DFT results

With HSE06, we obtain for chalcopyrite zinc germanium arsenide in I-42d ((100) plane strained biaxially by +1%) a calculated smallest direct gap of 0.951 eV, an energy relative to the unstrained cell of 1.492 meV/atom and a mean in-plane stress, positive in tension of 1.109 GPa. In experiments on unstrained ZnGeAs2 (I-42d), the band gap is 1.15 eV. With HSE06, we obtain for Ta2Se3 in P21/m a calculated band gap of 0.0 eV. With r²SCAN+rVV10, we obtain for TiMo2TaTe8 in Pmm2 a volume of 26 Å³/atom. With PBEsol, we obtain for MgMnSTe in P4/mmm (remark: not the ground state) a density of 4.825 g/cm³, a mean distance to the nearest neighbour of 2.705 Å, a lattice constant a of 3.826 Å, a lattice constant c of 5.618 Å and a mean distance from the Mn site to its 6 nearest neighbours of 2.740 Å. Calculations on C5F3BrOS in P2_1/c with LDA (remark: doubtful: it includes the strain energy of another functional's geometry) yield an energy of formation of -0.7 eV/atom. With r2SCAN, we obtain for Hf5Pd in Cmmm (+1% uniaxial strain along [100], other dimensions held) a mean distance to the nearest neighbour of 2.899 Å, a shortest distance from Pd to its first shell of neighbours of 2.784 Å and a longest distance from Pd to its first shell of neighbours of 2.985 Å. With r2SCAN, we obtain for In2Ga4SeS5 in Cm (shear strain of +5.4% between the [010] and [100] directions) a calculated smallest direct gap of 1.472 eV. Calculations on MgIn in C2/m with r2SCAN yield a density of 4.990 g/cm³, a mean distance to the nearest neighbour of 3.070 Å, a lattice constant a of 11.49 Å, a lattice constant b of 3.342 Å, a lattice constant c of 5.167 Å and a β of the conventional cell of 111.0 °. Calculations on SrB6 (strontium hexaboride) in Pm-3m with r2SCAN yield a lattice constant a of 4.191 Å, a density of 3.439 g/cm³ and a mean distance to the nearest neighbour of 1.902 Å. Experimentally, SrB6 (Pm-3m) has a = 4.2 Å (CaB6 type (D21)) and a density of 3.44 g/cm³ (cubic, theoretical density). Calculations on δ-Ni2Al3 in P-3m1 with TM yield an energy of formation of -0.6 eV/atom. Experiment gives it a formation enthalpy of -67.5 kcal/mol (298 K). Calculations on NaBiPb2O6 in C2/m with mBJ yield a calculated band gap of 1.3 eV. With vdW-DF2, we obtain for PAt3 in R-3 (remark: doubtful: it relaxed to a cell whose proportions differ from the given one's by over 8%) a volume of 48 Å³/atom. Calculations on Bi6In2N in Fm-3m with HSE06 (remark: doubtful) yield a density of states within about 0.2 eV of the Fermi level of 0.452 states/eV per atom. With MACE-MPA-0 (machine-learned potential), we obtain for La6Al2O in Fm-3m a longitudinal speed of sound in a polycrystal of 3.542 km/s, a transverse speed of sound in a polycrystal of 1.835 km/s and an elastic Debye temperature of 200.7 K. Calculations on C6H2Br2N2O in P2_12_12_1 (P = 4 GPa) with r²SCAN+D3(BJ) yield a mean electron mass of 3.24 m_e. Calculations on CsKPb2As2 in P3m1 with PBEsol (remark: without LO-TO splitting) yield a top optical phonon of 180 cm-1.